DFT results

r2SCAN meta-GGA gives Sc2RhGa (space group P4/mmm) a PDOS(EF) of scandium 3d orbitals per eV per atom of Sc of 0.49, a PDOS(EF) of rhodium 4d orbitals per eV per atom of Rh of 0.47, a PDOS(EF) of gallium 4s orbitals per eV per atom of Ga of 0.041 and a PDOS(EF) of gallium 4p orbitals per eV per atom of Ga of 0.29.
r2SCAN meta-GGA gives As2 Cu1 Sn1 (space group No. 31) a calculated electronic band gap Eg with SOC included of 0.00 eV.
r2SCAN+rVV10 predicts that In1 Sb1 Te3 (space group No. 11) has a B/G ratio of 1.98, a longitudinal wave velocity of 2.81 km s⁻¹, a transverse wave speed cT of 1.55 km s⁻¹, a vm of 1.72 km s⁻¹, a Debye temperature TD of 161 K and a minimal lattice thermal conductivity (k_min) of 0.32 W/(m·K).
r2SCAN meta-GGA predicts that Ag4 Ba3 Zn4 (space group No. 71) has an enthalpy of formation of -0.2 eV atom⁻¹.
r2SCAN+rVV10 gives Ge1 K1 La1 Se4 (space group No. 4) a potassium 3p occupation number per atom of 6.0, an occupied K 3p band centre relative to the VBM of -13.35 eV, a lanthanum 5d occupation number per atom of 1.7, a lanthanum 4f occupation number per atom of 0.2, an occupied La 4f band centre relative to the VBM of -1.10 eV and a germanium 4s occupation number per atom of 1.2.
r2SCAN+rVV10 gives Y4ZnSe2 (space group C2/m) an interband imaginary permittivity ε″ at 0.5 eV of 37, an interband imaginary permittivity ε″ at 0.75 eV of 30, an interband imaginary permittivity ε″ at 1 eV of 22, an interband imaginary permittivity ε″ at 1.25 eV of 18, an interband imaginary permittivity ε″ at 1.5 eV of 14 and an interband imaginary permittivity ε″ at 2 eV of 11.
r2SCAN+rVV10 gives Mn1 Nb1 S4 (space group No. 10) a mean Mn Bader volume of 9.4 Å^3, a mean Nb Bader volume of 11.8 Å^3 and a mean S Bader volume of 24.5 Å^3.
r2SCAN meta-GGA gives Bi2 Ca1 O6 Zr1 (space group No. 146) a magnitude of e²qQ/h at the Zr site of 30.7 MHz and a highest-frequency Zr NQR line of 9.20 MHz.
r2SCAN+U gives MgV4O8 (space group C2) a net magnetization of 0.0 μ_B/atom.
r2SCAN meta-GGA gives Al5 Ca1 La4 (space group No. 123) an EFG Vzz (Ca) of 0.22 ×10²¹ V/m², a (Vxx − Vyy)/Vzz at the Ca site of 0.00, a magnitude of e²qQ/h at the Ca site of 0.213 MHz and a highest-frequency Ca NQR line of 0.046 MHz.
r2SCAN+rVV10 gives Cd1 Cl6 K1 Nd1 (space group No. 163) an enthalpy of formation of -2.2 eV atom⁻¹.
r2SCAN meta-GGA predicts that Al3 La2 Pt4 Sc1 (space group No. 115) has a mean La Bader volume of 21.7 Å^3, a mean Sc Bader volume of 11.3 Å^3, a mean Pt Bader volume of 30.9 Å^3 and a mean Al Bader volume of 8.2 Å^3.